DFT results

Within LAK on r2SCAN geometries, a Ga atom (bonded to 4 O at 1.83 to 1.93 Å) in a-InGaZnO$_{4}$ at a low density of 4.75 g/cm³ (quenched sample no. 2, free of defects) (remark: such values missed their lab check; a learned potential made the glass) is found to have a ⁷¹Ga NMR quadrupolar coupling parameter C_Q of 23.7 MHz.